Simulation summary

## rhombohedral MgAg$_{2}$C$_{2}$O$_{6}$ in R$\bar{3}$, rhombohedral, lattice parameters set to Na$_{2}$MgC$_{2}$O$_{6}$ values
HSE06 results
theoretical band gap: 3.31 eV

## trigonal Li$_{2}$NaH$_{3}$ in P$\bar{3}$m1, trigonal, -2% uniaxial strain parallel to [11$\bar{2}$0]
GW (G0W0@PBE) results
theoretical band gap: 5.73 eV

## orthorhombic LiNa$_{5}$S$_{6}$ in Amm2, orthorhombic
HSE06@PBE results
theoretical band gap: 1.74 eV

## NbMoAs2 in P-6m2, +1.2% shear strain between [1-100] and [11-20]
r2SCAN results
theoretical band gap: 0.00 eV

## cubic perovskite lithium metatantalate
GW (G0W0@PBE) results
theoretical band gap: 3.68 eV
observed: LiTaO3 (R3c): band gap = 4.7 eV

## trigonal Ta$_{6}$CN$_{2}$ in P$\bar{3}$1m, trigonal, 67% unlike-species pairs, P$\bar{3}$1m ordering
rSCAN results
theoretical band gap: 0.00 eV

## monoclinic SnGe$_{2}$Si$_{3}$N$_{8}$ in Pm, monoclinic, under biaxial strain of +3.6% in the (001) plane
PBE0@PBE results
theoretical band gap: 4.18 eV

## cubic CsPbF3 in Pm-3m, -0.75% biaxial strain in the (001) plane
PBE results
theoretical band gap: 2.87 eV

## orthorhombic NiTiSi in Pnma, orthorhombic
PW91 results
theoretical band gap: 0.00 eV

## trigonal Mo$_{2}$W$_{2}$S$_{3}$Se$_{5}$ in P3m1, trigonal
SCAN results
theoretical band gap: 0.64 eV

## cubic SnPtHf in F$\bar{4}$3m, cubic
GW (G0W0@PBE) results
theoretical band gap: 1.18 eV

## trigonal Al$_{2}$GaCu$_{2}$ in P3m1, trigonal, at 4 gigapascals
PBEsol results
theoretical band gap: 0.00 eV